Calculations on YNiBi in P6_3/mmc, #194 with TPSS yield an enthalpy of formation of -0.53 eV atom⁻¹.

Calculations on Ge8SSe3Te4 in R-3m, #166 with DFT-LDA (remark: doubtful: it includes the strain energy of another functional's geometry) yield an enthalpy of formation of -0.15 eV atom⁻¹.

Calculations on Sc2InAl2N5 in R-3m with GGA-PBEsol yield an enthalpy of formation of -1.28 eV atom⁻¹.

With r2SCAN+SOC, we obtain for Cu4ZrTe4 in I-42m an enthalpy of formation of -0.38 eV atom⁻¹.

Calculations on Ca2BiSb2 in Immm, #71 with optB88-vdW yield an enthalpy of formation of -0.72 eV atom⁻¹.

Calculations on Zr6CO5 in P4/mmm, #123 with WC (remark: doubtful: it includes the strain energy of another functional's geometry) yield an enthalpy of formation of -2.27 eV atom⁻¹.

With LAK, we obtain for Mg4BiPN6 in Cm, #8 (remark: doubtful: it includes the strain energy of another functional's geometry) an enthalpy of formation of -0.63 eV atom⁻¹.

With HSE06 hybrid DFT, we obtain for BaHgF4 in P4/mmm, #123 an enthalpy of formation of -2.74 eV atom⁻¹.

Calculations on BaMgAsBr in P4/nmm, #129 with vdW-DF2 yield an enthalpy of formation of -1.55 eV atom⁻¹.

Calculations on IrCo2GeSi2 in P4mm, #99 with r2SCAN meta-GGA yield an enthalpy of formation of -0.16 eV atom⁻¹.

Calculations on SrRu2GeAs in I4mm, #107 with DFT-LDA yield an enthalpy of formation of -0.62 eV atom⁻¹.

Calculations on SrCuH3 in Cmc21 with WC (remark: doubtful: it includes the strain energy of another functional's geometry) yield an enthalpy of formation of -0.40 eV atom⁻¹.